crystal; space group; method; V/N [Å³/atom]
orthorhombic ordered TiSi0.5Ge0.5O4; Immm; DFT (r2SCAN); 9.5